Calculated properties

Ba4RhAuZn2 in P-6m2 by r²SCAN+rVV10 => CIE L* 76, a* (CIELAB colour) -1, CIELAB yellow-blue coordinate b* 0.00, chroma C* 1
KMnOsO6 in P312 by r²SCAN shifted to the HSE06 gap => ordinary-ray index of refraction at a wavelength of 589 nm 2.74, refractive index n in the crystallographic c direction at λ = 589 nm 2.22
YIrAl in Pnma by r2SCAN => position of the reflectivity dip 560 nm, reflectance at the dip 47 %
SrPd4B in Pnma by r2SCAN => shear modulus 43.6 GPa, elastic modulus 116 GPa, Poisson ratio (ν) 0.33, ρ 8.69 g/cm3, bulk modulus under hydrostatic loading 116 GPa, Ranganathan–Ostoja-Starzewski anisotropy index 0.36